{"formula": "SiGe (F-43m) with Sb on 0.926% of the Si sites (2.2×10²⁰ cm⁻³)", "case": "ordered alloy, periodic array of neutral dopants, at the undoped r2SCAN lattice, no spin-orbit coupling", "xc": "TASK on r²SCAN geometries", "remark": "not checked against measurements", "Fermi energy above the conduction band edge for jellium doping of the pure host to the same electron density [eV]": 0.103}
{"formula": "4H-SiC (P63mc) with P on 2.78% of the Si sites (1.3×10²¹ cm⁻³)", "case": "periodic array of neutral dopants, site beside 4 C (quasi-cubic), at the undoped r2SCAN lattice, site symmetry 3m, no spin-orbit coupling", "xc": "HSE06 on r²SCAN geometries", "remark": "not checked against measurements; another form is close in energy, and other methods may prefer it; the Fermi level is uncertain", "Fermi level position above the CBM [eV]": 0.362}
{"formula": "heavily S-doped GaN (P6₃mc) at a doping level of 9.2×10²⁰ cm⁻³ (2.08% of N replaced)", "case": "neutral dopants in a periodic supercell, undoped r2SCAN lattice parameters, without SOC", "xc": "TASK on r²SCAN geometries", "remark": "not checked against measurements", "Fermi level position above the CBM [eV]": 1.141}
{"formula": "InGaZnO4 (R3m) containing 3.1×10²¹ cm⁻³ of Ge_Ga defects (25% of Ga sites)", "case": "crystalline, separate Ga and Zn layers, periodic dopants (q = 0), undoped r2SCAN cell, w/o SOC", "xc": "r2SCAN", "remark": "not checked against measurements; the Fermi level is uncertain", "Fermi level position above the CBM [eV]": 1.955}
{"formula": "heavily arsenic-doped germanium (Fd-3m, 3.12% of sites substituted, 1.4×10²¹ cm⁻³)", "case": "periodic arrangement of neutral dopant atoms, undoped bulk r2SCAN cell dimensions, without spin-orbit coupling, E_CBM evaluated at L", "xc": "HSE06 on r²SCAN geometries", "remark": "not checked against measurements; the sampled k-points may miss some valleys", "Fermi energy above the conduction band edge for jellium doping of the pure host to the same electron density [eV]": 0.501}
{"formula": "InGaZnO4 (R3m) with Ti on 11.1% of the Zn sites (1.4×10²¹ cm⁻³)", "case": "crystal with Ga and Zn in separate layers, periodic array of neutral dopants, at the undoped r2SCAN lattice, no spin-orbit coupling", "xc": "HSE06 on r²SCAN geometries", "remark": "not checked against measurements", "E_F relative to the CB edge (undoped host, rigid bands, equal number of added electrons) [eV]": 1.329, "electronic density of states at E_F from the undoped band structure, rigidly filled with the same number of conduction electrons [per eV per cm³]": 2e+21}
{"formula": "I-substituted ZnO (P63mc, O-site dopant fraction 6.25%, dopant concentration 2.6×10²¹ cm⁻³)", "case": "neutral dopants in a periodic supercell, undoped r2SCAN lattice parameters, without SOC", "xc": "TASK on r²SCAN geometries", "remark": "not checked against measurements", "E_F relative to the CB edge (undoped host, rigid bands, equal number of added electrons) [eV]": 1.711, "electronic density of states at E_F from the undoped band structure, rigidly filled with the same number of conduction electrons [per eV per cm³]": 3.2e+21}
{"formula": "InP (F-43m) with 6.25% of the In atoms replaced by Si (1.2×10²¹ cm⁻³)", "case": "neutral dopants in a periodic supercell, lattice constants fixed at the undoped r2SCAN+rVV10 values, without SOC", "xc": "HSE06 on r²SCAN geometries", "remark": "not checked against measurements; the sampled k-points may miss some valleys", "Fermi level position above the CBM [eV]": 1.023}
{"formula": "Si3Ge (P-4m2) with Bi on 6.25% of the Ge sites (7.5×10²⁰ cm⁻³)", "case": "ordered alloy, periodic array of neutral dopants, at the undoped r2SCAN lattice, no spin-orbit coupling", "xc": "LAK on r²SCAN geometries", "remark": "not checked against measurements; the sampled k-points may miss some valleys", "Fermi level position above the CBM [eV]": 0.495}
{"formula": "cubic SiC (3C, F-43m) with 3.12% of the silicon atoms replaced by bismuth (1.5×10²¹ cm⁻³)", "case": "neutral dopants in a periodic supercell, undoped r2SCAN lattice parameters, without SOC", "xc": "LAK on r²SCAN geometries", "remark": "not checked against measurements", "Fermi energy above the conduction band edge for jellium doping of the pure host to the same electron density [eV]": 0.631}
{"formula": "InAs (F-43m) with 6.25% of the In atoms replaced by Ge (1.1×10²¹ cm⁻³)", "case": "neutral dopants in a periodic supercell, lattice constants fixed at the undoped r2SCAN+rVV10 values, without SOC", "xc": "HSE06 on r²SCAN geometries", "remark": "not checked against measurements", "E_F relative to the CB edge (undoped host, rigid bands, equal number of added electrons) [eV]": 1.501, "electronic density of states at E_F from the undoped band structure, rigidly filled with the same number of conduction electrons [per eV per cm³]": 5e+21}
{"formula": "SiGe (F-43m) with Sb replacing 1.56% of the Si atoms (3.7×10²⁰ cm⁻³)", "case": "chemically ordered alloy, periodic neutral impurities, r2SCAN lattice of the undoped host, spin-orbit coupling neglected", "xc": "HSE06 on r²SCAN geometries", "remark": "not checked against measurements", "Fermi energy above the conduction band edge for jellium doping of the pure host to the same electron density [eV]": 0.156}